| Compound | Symmetry | System | Method | Remark | Result |
|---|---|---|---|---|---|
| monoclinic hafnium oxide | - | Si<sub>Hf</sub>–N<sub>i</sub>, charge +3, atom: N with 3 O at 1.37 to 1.44 Å, 1 Si at 1.87 Å and 1 Hf at 2.76 Å, part of the defect | r2SCAN ΔSCF | such values missed their lab check | N 1s core-level binding energy shift relative to substitutional N on the O site in charge state -1 10.59 eV; N 1s initial-state CLS vs. N_O (q = -1) 9.87 eV; final-state contribution to the N 1s core-level shift relative to N on the O site in charge state -1 0.72 eV |
| CH<sub>3</sub>CH<sub>2</sub>CHCH<sub>2</sub>/Ir(111) adsorption system | - | - | rev-vdW-DF2 | this method missed its lab check on binding energies | adsorption free energy in the harmonic approximation at 200 °C and 10 Pa -0.07 eV; adsorption free energy in the harmonic approximation at 300 °C and 10 Pa 0.20 eV; adsorption free energy in the harmonic approximation at 400 °C and 10 Pa 0.47 eV |
| cadmium telluride | F-43m | APB on (110), after in-plane rigid-body translation from the ideal structure, free electron concentration 2×10²⁰ cm⁻³ | r2SCAN | - | expansion normal to the fault plane 0.144 angstrom |
| SiIN(C(CH3)(NCH3))(CH3) adsorbed on Si-terminated NiSi2(111) | - | - | r2SCAN+rVV10//rev-vdW-DF2 | the same calculation in rev-vdW-DF2 missed its lab check | E<sub>form</sub> relative to CH<sub>4</sub>, NH<sub>3</sub>, SiH<sub>4</sub>, HI and H<sub>2</sub> gases 2.36 eV |
| gas-phase reaction BiH2(NMe2) → BiH + HNMe2 | - | - | ωB97M(2)//PBE0-D3(BJ) | not checked against measurements; the products need a change of spin | one-step activation enthalpy at 298 K 134.7 kJ/mol |
| MeSO3H adsorbed on bare Mo(110) | - | intact molecule, surface coverage 0.89 nm^-2 | rev-vdW-DF2 | the same calculation in r2SCAN+rVV10 missed its lab check; at best metastable, as a reacted form is lower in r2SCAN+rVV10 | E<sub>slab</sub>+ads − E<sub>slab</sub> − E<sub>ads</sub>,free -0.99 eV |
| InGaZnO<sub>4</sub> (amorphous, quench rate = 270 K/ps) | - | O atom (neighbours Ga at 1.88 Å (which has 3 O), Zn at 2.07 Å (4 O), In at 2.34 Å (6 O), In at 2.39 Å (5 O); 2.88 Å from the defect) at an O vacancy holding one H (charge +1; as H on metal; the missing O was bonded to 1 In and 2 Ga; nearest metals Ga at 1.8 Å, Ga at 2.0 Å, In at 2.5 Å, In at 3.2 Å and Zn at 3.2 Å) | HSE06 on r2SCAN geometries | such values missed their lab check; a learned potential made the glass; includes a lasting rearrangement of the glass | ¹⁷O quadrupole coupling C_Q (eQV_zz/h) -3.57 MHz; η<sub>Q</sub> 0.28 |
| a free-standing (100) film of 8 cation layers cut from tetragonal (P42/nmc) Hf0.5Zr0.5O2 | - | indexed on a 3.6 × 3.6 × 5.2 Å cell, Hf and Zr in alternate planes, 1×2 cell, bare | r2SCAN+rVV10 | not checked against measurements; the film left that phase as it relaxed, and what it became depends on the search | avg. bond length (cation layer no. 1 from the surface, top/bottom avg.) 2.107 angstrom; avg. bond length (cation layer no. 2 from the surface, top/bottom avg.) 2.134 angstrom; avg. bond length (cation layer no. 3 from the surface, top/bottom avg.) 2.115 angstrom; avg. bond length (cation layer no. 4 from the surface, top/bottom avg.) 2.124 angstrom |
| CrB-type vanadium monoboride | - | - | RPBE + Boltzmann transport | the same calculation in r2SCAN missed its lab check | a-axis phonon-limited resistivity at 373 K 19.3 μΩ-cm; ρ<sub>ph</sub> along the b axis at 373 K 12.7 μΩ-cm; phonon-limited electrical resistivity along c at 373 K 12.9 μΩ-cm; direction-averaged phonon-limited resistivity at 373 K 14.4 μΩ-cm |
| the gas-phase dissociation RuI2(CO)4 → RuI2(CO)3 + CO | - | - | PBE0-D3(BJ)//ωB97X-D3(BJ) | not checked against measurements | BDE at 0 K 1.38 eV |
| HBr adsorbed on W(110) | - | - | rev-vdW-DF2 | this method missed its lab check | chemisorption or physisorption energy (negative if bound) -0.45 eV |
| bulk LaF<sub>3</sub> crystal | P-3c1 | etch reaction LaF3(s) + TMEDA(g) → LaF3(TMEDA)(g) (TMEDA = tetramethylethylenediamine) | rev-vdW-DF2//r2SCAN+rVV10 | only r2SCAN+rVV10 has a lab check's verdict | overall reaction energy per atom removed 2.26 eV |